First-principles data

At the r2SCAN+U level, Cs2Cr(NO3)5 in P3221 shows a total magnetic moment per atom of 0.13 μ_B/atom.
According to r2SCAN+rVV10, TcLiKCl6 in P-31c, trigonal has a total magnetic moment per atom of 0.00 μ_B/atom.